DFT results

We ran DD-RSH-CAM on a Pb(Ga) center in ordered Ga₀.₂₅Al₀.₇₅P (P4̄3m) (alloy with ordered site occupancies) and found that its distance from the Pb atom to its nearest neighbour, P (charge +1) is 2.56 Å, its displacement of the Pb atom from the lattice site (charge +1) is 0.00 Å, its distance from the Pb atom to its nearest neighbour, P (charge 0) is 2.64 Å, its displacement of the Pb atom from the lattice site (charge 0) is 0.01 Å, its distance from the Pb atom to its nearest neighbour, P (charge -1) is 2.72 Å and its displacement of the Pb atom from the lattice site (charge -1) is 0.04 Å.